Calculated properties

| Formula | Space group | Functional | Formation energy [eV/atom] |
|---|---|---|---|
| ZnCu2PtTi | P21/m, no. 11 | r²SCAN | -0.39 |
| Rh4Si3As | Pm, no. 6 | r²SCAN | -0.78 |
| RuMnScSi2 | I-4m2, no. 119 | r²SCAN | -0.75 |
| DyNaSiO4 | Pnma, no. 62 | r²SCAN | -3.23 |
| NiCoY2 | Amm2, no. 38 | r²SCAN | -0.20 |
| IrRuYB2 | I-4m2, no. 119 | r²SCAN | -0.70 |
| Mo4V5Ta | P4/mmm, no. 123 | r²SCAN | -0.10 |
| CuCd2As2O8 | P-1, no. 2 | r²SCAN | -1.33 |
| Ca2Pd5As2 | P4/mmm | r²SCAN | -0.75 |
| Tl5FeCl8 | F-43m | r²SCAN+U+rVV10 | -1.07 |
| Ta2Mo | P4/mmm | r²SCAN | -0.14 |
| NaK2Sb | P63/mmc, no. 194 | r²SCAN+rVV10 | -0.58 |
| Cd7P10 | Fdd2, no. 43 | r²SCAN | -0.17 |
| C6H5ClN2O | P21/c, no. 14 | r²SCAN+rVV10 | -0.20 |
| NiNa6O4 | Cc, no. 9 | r²SCAN+U | -1.36 |
| GdLu(PO4)2 | I-4m2 | r²SCAN | -3.25 |
| CdPb6TeO10 | C2221, no. 20 | r²SCAN | -1.27 |
| Ga3Fr2 | I4/mmm, no. 139 | r²SCAN | -0.16 |
| BaAg2SiSeS3 | P1 | r²SCAN | -1.03 |
| Mg2Cs2SbAs | P4mm, no. 99 | r²SCAN+rVV10 | -0.79 |
| SrMnCl6 | C2/c | r²SCAN+U+rVV10 | -1.69 |
| LiCa2Pd3 | R-3m | r²SCAN | -0.64 |
| MgAgK3Cl6 | R-3m, no. 166 | r²SCAN+rVV10 | -1.93 |
| Ir4RhSc5 | P4/mmm, no. 123 | r²SCAN | -1.11 |